Crystal & Space group & System & Method & Remark & Result & experiment \\
\hline
α-SnSe & Pnma, #62 & - & r2SCAN, of the electrons alone, at long wavelengths & - & n 3.877; double refraction 0.259 & refractive index = 3.595 (long-wavelength limit, n infinity) \\
TbBiO2Cl2 & P4mm & - & r2SCAN+rVV10 & 4f moments left out & net magnetic moment μ 0.00 μ_B/atom & - \\
Ag₁₆Sn₇MoSe₁₆S₈ & Pm, #6 & - & r2SCAN+rVV10 & - & bulk modulus B 48 GPa & - \\
Hg2SeS & P3m1 & (11-20) surface & r2SCAN+rVV10 & - & IP 5.32 eV & - \\
SrMg₈Zn₁₅S₂₄ & P1, #1 & - & r2SCANh & - & E_form -1.27 eV per atom & - \\
Ag4Zn7In4GeTe16 & I-4 & - & HSEsol & - & volume 30.9 A^3/atom & - \\
Nd₂Fe₄Rh₁₃ & R3m, #160 & - & DFT (r2SCAN) & - & density 10.43 g cm⁻³; E_compound − E_competing phases 85 meV/atom; electronic density of states at the Fermi level N(E_F) 1.09 per eV per atom & - \\
Cr₃Si(210) slab & Pm3̄n, #223 & - & DFT (r2SCAN) & - & work function Φ 4.48 eV & Cr3Si (phase not stated): work function = 3.23 eV (1400 K, thermionic emission) \\
FeGa8Si7O28 & P1 & - & DFT (r2SCAN) & - & bulk modulus B 124 GPa & - \\
Cu₂SiTe₃ & Cc, #9 & - & r2SCAN+rVV10 & another defect is cheaper & lowest energy change on exchanging the positions of two dissimilar atoms 1.28 eV & - \\
Zr₃AuS & Cmcm, #63 & - & r2SCAN+rVV10 & - & E_form -1.03 eV per atom & - \\
Ir₇MoN₁₆ & P1, #1 & - & DFT (r2SCAN) & - & bulk modulus B 351 GPa & - \\
PtGa15Sn8O32 & P1 & (02-1) surface & DFT (r2SCAN) & perhaps lowered by a distortion & surface energy 0.83 J m-2 & - \\
GdThBi₂ & R3̄m, #166 & - & DFT (r2SCAN) & - & bulk modulus B 65 GPa & - \\
Zn4Te3Se & Pmm2 & - & r2SCAN+rVV10 & - & volume 26.6 A^3/atom & - \\
1T-HfS2 & P-3m1 & - & hybrid DFT (HSE06) & - & calculated smallest direct gap 2.74 eV & - \\